Calculated properties

Crystal & Symmetry & Theory & C_abs/V of a small sphere in water (400–700 nm) [μm²/μm³] & C_abs/V of a small sphere in water (700–1350 nm) [μm²/μm³] \\
\hline
Y2Ni2Ga & C2/c & r2SCAN meta-GGA & 19 & 5.0 \\